First-principles data

With r²SCAN, we obtain for Au2Sb4Te3 (P-3m1) a heat of formation of -0.02 eV per atom.